According to r2SCAN, Ta at the Σ13 (31-40) symmetric tilt grain boundary about [0001] in hcp Ru (lowest-energy site, one solute atom per 0.83 nm²) has a closest Ta-Ru separation at the solute atom of 2.68 Å, a net atomic charge of the Ta solute (Bader) of 1.39 e and a Voronoi polyhedral volume of the Ta solute atom of 16.3 Å³.